DD-r2SCAN run on alpha-Al2O3 in R-3c, Te on O's site, net spin 1 μB at charge +3 and 0 μB at charge +2, in a metastable form at charge +2 (remark: one charge is never the lowest (negative U); such values missed their lab check) finished: relaxation energy (charge +3, from the geometry of charge +2) = 1.64 eV, Huang Rhys factor (charge +3, from the geometry of charge +2) = 40, effective phonon energy (charge +3, along the +3/+2 configuration coordinate) = 34 meV, relaxation energy (charge +2, from the geometry of charge +3) = 1.65 eV, Huang Rhys factor (charge +2, from the geometry of charge +3) = 45, effective phonon energy (charge +2, along the +3/+2 configuration coordinate) = 30 meV
DD-r2SCAN run on beta-Si3N4, hafnium substituting for silicon adjacent to carbon substituting for silicon, spin-polarized, total moment 1 μB at charge state -1 and 0 μB at charge state -2 (remark: it has rearranged away from the named sites; such values missed their lab check) finished: relaxation energy (charge -1, from the geometry of charge -2) = 3.19 eV, relaxation energy (charge -2, from the geometry of charge -1) = 1.88 eV
r2SCAN run on HfZrO4 in Pc, Ta on Hf's site, net spin 2 μB at charge -1 and 1 μB at charge -2 (remark: one charge is never the lowest (negative U); from an extrapolated curve; such values missed their lab check) finished: relaxation energy (charge -2, from the geometry of charge -1) = 1.37 eV, Huang Rhys factor (charge -2, from the geometry of charge -1) = 54
HSE06 run on m-HfO2, tungsten interstitial defect, spin-polarized, total moment 0 μB at charge state +4 and 1 μB at charge state +3 (remark: the spin is unsure; a lower electronic state was found; an unsure charge correction; such values missed their lab check) finished: relaxation energy (charge +4, from the geometry of charge +3) = 0.99 eV, Huang Rhys factor (charge +4, from the geometry of charge +3) = 25, effective phonon energy (charge +4, along the +4/+3 configuration coordinate) = 33 meV, relaxation energy (charge +3, from the geometry of charge +4) = 0.98 eV, Huang Rhys factor (charge +3, from the geometry of charge +4) = 25, effective phonon energy (charge +3, along the +4/+3 configuration coordinate) = 32 meV
DD-r2SCAN run on 4H-SiC, silicon-on-carbon antisite adjacent to magnesium substituting for silicon, on the quasi-cubic site of C and the quasi-cubic site of Si, net spin 1 μB at charge +3 and 2 μB at charge +2 (remark: it has rearranged away from the named sites; one charge is never the lowest (negative U); such values missed their lab check) finished: relaxation energy (charge +3, from the geometry of charge +2) = 0.50 eV, relaxation energy (charge +2, from the geometry of charge +3) = 0.73 eV